Simulation summary

Compound	Space group	Case	Functional	Remark	Result	expt.
Au1 Ga1 Sc1	No. 187	neutral Au on the Ga site (AuGa), 36 atoms per supercell	GGA-PBEsol	doubtful	density of states within about 0.4 eV of the Fermi energy 0.503 states/eV per atom	-
Au1 Sb4 Sn5	No. 139	-	GGA-PBEsol	-	formation energy -0.04 eV/atom	-
ordered Ga$_{0.7}$Al$_{0.3}$	No. 12	-	MACE-MPA-0 (machine-learned potential)	doubtful: it relaxed to a cell whose proportions differ from the given one's by over 8%	atomic volume 17.8 Å3/atom	-
monoclinic europium phosphate	-	neutral O vacancy (VO) (site 2 of 4), 24 atoms per supercell	GGA-PBEsol	-	average outward movement of the atoms coordinating the defect site 0.053 Å; largest displacement magnitude among host-lattice atoms 0.312 Å	-
magnesium orthovanadate (Mg$_3$V$_2$O$_8$)	No. 64	Pt atom occupying a vanadium lattice site (Pt$_{V}$), substitution level 1/4	CAM-B3LYP	-	calculated width of the largest electronic gap close to E$_F$ 5.719 eV; calculated gap between the highest occupied and lowest unoccupied levels 5.719 eV; total magnetization of the cell 1 Bohr magnetons; largest single-site spin moment (m$_{max}$) 0.416 Bohr magnetons	undoped Mg3V2O8 (Cmce): optical gap 3.85 eV (fundamental absorption boundary, optical absorption)
F6 Ga1 In2 Na1	No. 225	neutral Ga on the Na site (GaNa), 40 atoms per supercell, pure elements as reference	HSE	doubtful: it includes the strain energy of another functional's geometry	E$_{form}$ 3.69 eV	-
Au1 Bi2 In6 (100) surface	No. 10	thickness t = 13.4 Å	WC	doubtful: it includes the strain energy of another functional's geometry	surface energy per unit area 0.49 J/m2	-
B2 Co2 Nb1	No. 36	-	SevenNet-l3i5 (machine-learned potential)	without LO-TO splitting	highest-frequency Γ mode without LO–TO splitting 676 cm^-1	-
CsFeMo2O8	P-3m1	-	SOGGA	not the ground state	largest single-site spin moment (m$_{max}$) 3.981 Bohr magnetons	-
Na2ThF6	P321	-	HSE	-	formation energy -3.70 eV/atom	-
Bi3 Y4	No. 220	Cd atom occupying a Bi lattice site (CdBi), substitution level 1/12	r2SCAN+rVV10+SOC	doubtful: it includes the strain energy of another functional's geometry	ΔE$_{sub}$ 1.48 eV	-
Fe3 Ir1 Si4	No. 146	neutral Si vacancy (VSi) (next to 5 Fe, 2 Ir and 6 Si), 32 atoms per supercell, pure elements as reference	HSE	doubtful: it includes the strain energy of another functional's geometry	E$_{form}$ 1.00 eV	-
Ca1 Mg2 S3 (010) surface	No. 71	thickness t = 10.8 Å	HSE	-	E$_{vac}$ − E$_{CBM}$ 1.67 eV	-
C3 Hf5 N3 Zr1	No. 156	neutral N vacancy (VN) (site 1 of 3), 36 atoms per supercell, pure elements as reference	HSE	doubtful: it includes the strain energy of another functional's geometry	E$_{form}$ 3.17 eV	-
Sc1 Ti2 Zn6	No. 191	-	PET-MAD-S 1.6 (machine-learned potential)	-	formation energy -0.30 eV/atom	-
Cu2NiSnO4	P2/m	neutral Ni vacancy, 32-atom cell, from the pure elements	r²SCAN	-	E$_{form}$ 2.62 eV	-
Fe1 P1 Ti1	No. 189	-	optB86b-vdW+SOC	-	density of states within about 0.2 eV of the Fermi energy 0.766 states/eV per atom	-
F1 I2 K1 Sn1	No. 11	-	HSE06+D3	-	atomic volume 33.0 Å3/atom	-
Pt8 Ru1 (110) surface	No. 139	thickness t = 17.6 Å	GAM	-	E$_{vac}$ − E$_F$ 5.37 eV	-
KLaSiSe4	P21	neutral Se vacancy (site 2 of 4), 28-atom cell	GGA-PBEsol	-	calculated width of the largest electronic gap close to E$_F$ 1.673 eV; calculated gap between the highest occupied and lowest unoccupied levels 1.673 eV	-
La6 Pt1 Zn5	No. 12	neutral Zn vacancy (VZn) (next to 8 La, 2 Pt and 4 Zn), 36 atoms per supercell	r2SCAN+D3(BJ)	-	density of states within about 0.4 eV of the Fermi energy 0.821 states/eV per atom	-
Cs3RhF6	R-3	neutral Rh interstitial, 30-atom cell	r²SCAN	-	total magnetization of the cell 1 Bohr magnetons; largest single-site spin moment (m$_{max}$) 0.970 Bohr magnetons	-
PbSn2Te3	Immm	neutral Pb-on-Sn antisite, 30-atom cell	GGA-PBEsol	-	calculated gap between the highest occupied and lowest unoccupied levels 0.076 eV	-
MnFeNi2	Pmmm	-	MEAM (force field)	not the ground state	atomic volume 11.6 Å3/atom	-
Ba2ZnO3	C2/c	Mn substituting for Zn, 1 in 4	r2SCAN+rVV10	-	total magnetization of the cell 5 Bohr magnetons	-
Au1 Mg4 Pd5 (110) surface	No. 123	thickness t = 6.8 Å	r2SCAN+rVV10	-	E$_{vac}$ − E$_F$ 4.37 eV	-
AlB2-type HfB2	P6/mmm	Fe substituting for Hf, 1 in 8	SCAN	doubtful: the run may have ended in a false, metastable or unconverged electronic or spin state	density of states within about 0.4 eV of the Fermi energy 0.269 states/eV per atom; total magnetization of the cell 0.000 Bohr magnetons; largest single-site spin moment (m$_{max}$) 0.000 Bohr magnetons	-
Ca1 In2 Pt4 Y1 (11$\bar{2}$0) surface	No. 187	thickness t = 6.8 Å	r²SCAN	-	E$_{vac}$ − E$_F$ 3.86 eV	-
orthorhombic perovskite yttrium indium oxide (001) surface	-	thickness t = 8.2 Å	GGA-PBEsol	-	surface energy per unit area 1.32 J/m2	-
Al5 Si1 (10$\bar{1}$0) surface	No. 189	thickness t = 4.2 Å	r²SCAN	-	surface energy per unit area 1.04 J/m2	-
Cu1 Ir1 Mg4	No. 123	-	GGA-PBEsol	-	density of states within about 0.4 eV of the Fermi energy 0.294 states/eV per atom	-
Al3 Ir1 Ta2 (10$\bar{1}$0) surface	No. 194	thickness t = 8.9 Å	HSE	doubtful: it includes the strain energy of another functional's geometry	surface energy per unit area 1.98 J/m2	-